DFT results

PBEsol run on 2H-silicon carbide, Rh_Si, 1 of 36 replaced (remark: doubtful) finished: total spin magnetic moment of the cell = 1 Bohr magnetons, largest single-site spin moment (m_max) = 0.283 Bohr magnetons
LDA run on potassium dichloroiodate [R-3m], neutral I_i, cell size N_atoms = 28 finished: total spin magnetic moment of the cell = 1 Bohr magnetons, largest single-site spin moment (m_max) = 0.536 Bohr magnetons
PBEsol+D3(BJ)+U run on moganite (silica) [C2/c], Zn_Si (site 2 of 2), 1 of 18 replaced finished: total spin magnetic moment of the cell = 2 Bohr magnetons, largest single-site spin moment (m_max) = 0.355 Bohr magnetons
r²SCAN0 run on HfZrSn2S8 [P2/m], neutral Cu_i, cell size N_atoms = 24 (remark: doubtful) finished: total spin magnetic moment of the cell = 0.000 Bohr magnetons, largest single-site spin moment (m_max) = 0.000 Bohr magnetons
r2SCAN run on Ga6Al2NP7 [Cm], neutral v_Al (site 2 of 2), cell size N_atoms = 48 (remark: doubtful) finished: total spin magnetic moment of the cell = 1 Bohr magnetons
LDA run on CuSO3 [C2/m], neutral v_O (3-fold site), cell size N_atoms = 30 finished: total spin magnetic moment of the cell = 0.000 Bohr magnetons, largest single-site spin moment (m_max) = 0.000 Bohr magnetons
HSE12s run on Ba3Mn2S6 [Fmmm], La_Ba (8-fold site), 1 of 9 replaced finished: total spin magnetic moment of the cell = 25 Bohr magnetons, largest single-site spin moment (m_max) = 4.164 Bohr magnetons
v2-sregTM run on anticotunnite lithium oxide, P_O, doped with 12.5% phosphorus finished: total spin magnetic moment of the cell = 1 Bohr magnetons, largest single-site spin moment (m_max) = 0.306 Bohr magnetons
PBEsol run on Tl4PbTe3 [I4/mcm], Sb_Te (10-fold site), doped with 16.7% antimony (remark: doubtful) finished: total spin magnetic moment of the cell = 0.339 Bohr magnetons, largest single-site spin moment (m_max) = 0.102 Bohr magnetons
r2SCAN run on monoclinic InVO4 [C2/m], Ge substituting for In (site 2 of 2), 1 in 4 finished: total spin magnetic moment of the cell = 1 Bohr magnetons, largest single-site spin moment (m_max) = 0.181 Bohr magnetons
LDA run on KPtO6I [P312], N substituting for O, 1 in 18 finished: total spin magnetic moment of the cell = 1 Bohr magnetons, largest single-site spin moment (m_max) = 0.643 Bohr magnetons
r2SCAN run on MgPSe3, Si_P in a sheet, doped with 12.5% silicon (remark: doubtful) finished: total spin magnetic moment of the cell = 1 Bohr magnetons
HSE06 run on orthorhombic lanthanum vanadite, Br_O (5-fold site), 1 of 24 replaced (remark: not the ground state) finished: total spin magnetic moment of the cell = 17 Bohr magnetons, largest single-site spin moment (m_max) = 1.843 Bohr magnetons
PBEsol run on Cu2InBS4 [I-4], Sb_S, 1 of 20 replaced finished: total spin magnetic moment of the cell = 0.954 Bohr magnetons, largest single-site spin moment (m_max) = 0.106 Bohr magnetons
r2SCAN run on cadmium indate [I41/amd], vanadium atom occupying a Cd lattice site, 1 of 4 replaced (remark: doubtful: the moment doesn't fit the electron count, so bands are partly filled on this k-mesh) finished: total spin magnetic moment of the cell = 2.111 Bohr magnetons, largest single-site spin moment (m_max) = 1.659 Bohr magnetons
r²SCAN+rVV10 run on HfMoO4 [I41/amd], Sb substituting for Mo, 1 in 4 finished: total spin magnetic moment of the cell = 5 Bohr magnetons, largest single-site spin moment (m_max) = 1.422 Bohr magnetons
HSE06 run on Na2FeSe2 [Ibam], neutral v_Se, cell size N_atoms = 30 (remark: not the ground state) finished: total spin magnetic moment of the cell = 22 Bohr magnetons, largest single-site spin moment (m_max) = 3.469 Bohr magnetons
PBEsol run on BaMg2As2O8 [R-3], W_As, 1 of 8 replaced (remark: doubtful: the cell isn't fully relaxed) finished: total spin magnetic moment of the cell = 0.333 Bohr magnetons, largest single-site spin moment (m_max) = 0.128 Bohr magnetons
PBEsol run on PbReF6 [R-3], neutral Re interstitial, 32-atom cell finished: total spin magnetic moment of the cell = 9 Bohr magnetons, largest single-site spin moment (m_max) = 1.684 Bohr magnetons
MS0 run on Cd2SeTe [Pmm2], neutral v_Cd (site 5 of 6), cell size N_atoms = 24 (remark: doubtful) finished: total spin magnetic moment of the cell = 0.296 Bohr magnetons, largest single-site spin moment (m_max) = 0.037 Bohr magnetons
PBEsol run on Mg6SSe5 [C2/m], Sb_S, 1 of 4 replaced (remark: doubtful) finished: total spin magnetic moment of the cell = 0.333 Bohr magnetons, largest single-site spin moment (m_max) = 0.092 Bohr magnetons
r²SCAN-L run on SrAl2Ge2O8 [P-3], Ga substituting for Ge, 25% Ga finished: total spin magnetic moment of the cell = 1.002 Bohr magnetons, largest single-site spin moment (m_max) = 0.339 Bohr magnetons
PBEsol run on Ca2Al2O5 [Ima2], Ge substituting for Al (4-fold site), 1 in 8 finished: total spin magnetic moment of the cell = 1 Bohr magnetons, largest single-site spin moment (m_max) = 0.165 Bohr magnetons
PBEsol run on MgCdHg2Se4 [P3m1], neutral v_Mg, cell size N_atoms = 32 (remark: doubtful: the moment doesn't fit the electron count, so bands are partly filled on this k-mesh) finished: total spin magnetic moment of the cell = 0.651 Bohr magnetons, largest single-site spin moment (m_max) = 0.059 Bohr magnetons
r²SCAN+D3(BJ)-ATM run on HfGe4SiN8 [R3m], C_N (next to 1 Si), 1 of 32 replaced finished: total spin magnetic moment of the cell = 1 Bohr magnetons, largest single-site spin moment (m_max) = 0.465 Bohr magnetons
r2SCAN run on Ta5Mo4Fe [P4/mmm], neutral v_Ta (site 1 of 3), cell size N_atoms = 40 (remark: doubtful) finished: total spin magnetic moment of the cell = 2.726 Bohr magnetons
HSE06 run on VMn3Te8, Ga_Mn in a sheet, 1 of 9 replaced (remark: doubtful) finished: total spin magnetic moment of the cell = 28.36 Bohr magnetons
rVV10 run on silicon dichloride [Pnma], P_Si, 1 of 8 replaced (remark: doubtful) finished: total spin magnetic moment of the cell = 0.238 Bohr magnetons, largest single-site spin moment (m_max) = 0.021 Bohr magnetons
r²SCAN+D3(BJ) run on CsCdVCl6 [P312], neutral Xe_i, cell size N_atoms = 27 finished: total spin magnetic moment of the cell = 6 Bohr magnetons, largest single-site spin moment (m_max) = 1.812 Bohr magnetons
r²SCAN+rVV10 run on chalcopyrite CuBSe2, Te_Cu, 1 of 10 replaced finished: total spin magnetic moment of the cell = 1 Bohr magnetons, largest single-site spin moment (m_max) = 0.298 Bohr magnetons
r²SCAN+rVV10 run on K2PbHfSe4 [P2/m], Ta substituting for Hf, 1 in 4 finished: total spin magnetic moment of the cell = 1 Bohr magnetons, largest single-site spin moment (m_max) = 0.613 Bohr magnetons
r²SCAN-L run on plutonium dioxide [Fm-3m], Cl_O, 1 of 16 replaced finished: total spin magnetic moment of the cell = 33 Bohr magnetons, largest single-site spin moment (m_max) = 4.280 Bohr magnetons